First-principles data

With PBEsol ΔSCF on r²SCAN+rVV10 geometries, we obtain for a Cl atom (in Cl5W; bonded to W, and to Hf of the surface) of reacted WCl6 (split into Cl5W (on Hf and O) and Cl (on Hf)) on non-crystalline HfO<sub>2</sub> carrying 6.7 OH per nm² of surface (θ = 0.84 nm⁻²) (remark: not checked against measurements; one small patch, and a learned potential made the glass; other products may be lower) a core-level Cl 2p3/2 binding-energy shift (relative to Cl bonded to W in gaseous WCl6) of -1.89 eV.